First-principles data

- CsGd2Ag3Se5 (cesium gadolinium silver selenide) [Cmcm]: r2SCAN+rVV10 F_vib including zero-point energy at 50 K 19 meV/atom, F_vib including zero-point energy at 100 K 11 meV/atom, F_vib including zero-point energy at 200 K -17 meV/atom, F_vib including zero-point energy at 298 K -58 meV/atom, F_vib including zero-point energy at 600 K -227 meV/atom, F_vib including zero-point energy at 1000 K -511 meV/atom
- SrYAgSe2S [Cmcm], conduction electrons: HSE06+SOC S (900 K, doping 1e+18 cm⁻³) -594 μV/K, S (900 K, doping 1e+19 cm⁻³) -396 μV/K, S (900 K, doping 1e+20 cm⁻³) -210 μV/K, S (900 K, doping 1e+21 cm⁻³) -74 μV/K
- Ga2SbP [I-42d]: r2SCAN+SOC (remark: The undoped crystal's own electrons and holes change the coefficient by 10 μV/K or more up to 10¹⁸ per cm³ at 900 K, and the second set's often at heavier doping and lower temperature too. Those values hang on the gap, and on giving electrons and holes the same relaxation time. r2SCAN usually makes a gap too narrow. HSE06 gives these bands a gap of 1.53 eV) undoped electrical conductivity over relaxation time at 600 K 0.00013 ×10¹⁸ per Ω m s, undoped electrical conductivity over relaxation time at 900 K 0.011 ×10¹⁸ per Ω m s
- BaCdPF [P4/nmm]: r2SCAN meta-GGA static εr 17
- Ba4Ru3O10 (barium ruthenium oxide) [Cmce]: r2SCAN meta-GGA specific heat cv at 298 K 0.345 J/g·K
- Ca2V3O8 (calcium vanadium oxide) [P63]: r2SCAN+U and HSE06 ε_inf 4.26, ε_ion 35.1, optical refractive index 2.06, n_max − n_min 0.365, sub-gap reflectivity R 0.121, electronic polarizability αe 20.1 Å³ per formula unit
- WSe2 [P-6m2]: r2SCAN and r2SCAN+rVV10 highest longitudinal-optic (LO) polar mode frequency 311 1/cm
- BaPtGe (barium platinum germanide) [P213]: PBEsol+SOC phonon energy at 50% accumulation of the 77 K electrical resistivity 9.3 meV